First-principles data

When Re on Ti's site in rutile TiO2 in P42/mnm (net spin 2 μB at charge +1 and 3 μB at charge 0, in a metastable form at charge +1) is calculated with DFT-r2SCAN (remark: depends on the cell's size; such barriers missed their lab check, and real ones can be far lower), the classical electron capture barrier at charge +1 from the configuration coordinate diagram is 0.00 eV and the Marcus barrier for conduction-band electron capture by the +1 charge state is 0.00 eV.
We ran PBEsol on r²SCAN geometries on interstitially incorporated V in amorphous Ru$_{37}$Ta$_{37}$N$_{26}$ (relaxed from the largest voids, mean over sites) (remark: the same calculation in r2SCAN missed its lab check; a learned potential made the glass; single hops understate the barrier to diffusion) and found that its minimum migration energy for one hop is 1.60 eV and its solution energy at the transition state of the lowest-barrier hop (bulk V reference) is 1.25 eV.
We ran LAK on r²SCAN geometries on a Zn atom (bonded to 4 O; 3.96 Å from the defect) at an O vacancy (charge 0; the missing O was bonded to 1 Ga and 2 Zn; nearest metals Zn at 1.6 Å, Zn at 1.6 Å, Ga at 2.4 Å, Zn at 2.7 Å and Zn at 2.8 Å) in Ga-Zn-O in the amorphous phase (Ga:Zn at. ratio 1:5) (remark: such values missed their lab check; a learned potential made the glass) and found that its ⁶⁷Zn quadrupolar coupling constant C_Q is 23.2 MHz.
When the reaction SiH3SiH2* → SiH3* + SiH2* on Si-terminated HfSi(210) (axes b < c < a) is calculated with harmonic transition-state theory on RPBE//rev-vdW-DF2, the log10 of the backward rate constant in site⁻¹ s⁻¹ at 300 °C and unit coverages is 8.2.
When niobium diffusing by the vacancy mechanism in RhAl in Pm$\bar{3}$m, #221 (on Rh's site, paired with a vacancy of Rh) is calculated with RPBE on r²SCAN geometries (remark: not checked against measurements; an upper bound; activation energies built on it missed their lab check), the migration barrier in all three dimensions is 3.22 eV and the peak energy of the highest impurity–vacancy exchange step, measured from the most strongly bound impurity–vacancy pair is 2.47 eV.
When the band of the antisymmetric C-H stretch of CH2 bonded to C and N (the higher in wavenumber of 2 such; 2 modes per cell) at the reacting site after the step Hf(NEtMe)4 → Hf(NEtMe)3* + NEtMe* on Ge(100)-p(2×2) (clean, buckled dimers) (1.3 nm² cell) is calculated with DFT-PBEsol (remark: not checked against measurements; another conformer than in r2SCAN+rVV10; the product may have lower forms; rough, from few k-points), the in-plane infrared intensity I$_{x}$ + I$_{y}$ per cell is 6.3 km/mol.
We ran ωB97M-V//ωB97X-D3(BJ) on the gas-phase ion-pair formation e⁻ + AsMe2(OtBu) → AsMe2⁻ + OtBu⁺ (rearranged) + e⁻ (remark: not checked against measurements) and found that its thermodynamic threshold energy at 0 K is 8.30 eV.
We ran r²SCAN+rVV10 with PBEsol's Born charges and ε∞ on perovskite CaTiO$_{3}$:Mg,W (1 Mg_Ti + 1 W_Ti per 8 f.u.) (lowest arrangement found, stress-free, space group P1, pseudocubic axes a ≤ b ≤ c, single domain at 0 K and fixed strain) (remark: this method missed its lab check; the cell is polar, so this may be a frozen ferroelectric's response; r2SCAN+rVV10 overestimates undoped CaTiO3's permittivity) and found that its b-axis large-signal dielectric constant κ for a ±1 MV/cm field swing is 138, its induced dipole moment per unit volume along b at 1 MV/cm (dielectrically stiffer sense) is 12.02 μC/cm2, its energy storage density at 1 MV/cm along b, in the stiffer direction is 4.70 J/cm³, its P(1 MV/cm) − P(0) along the softer sense of b is 12.25 μC/cm2 and its volumetric capacitive energy density at 1 MV cm⁻¹ along b, for the field sign giving the larger induced polarization is 4.73 J/cm³.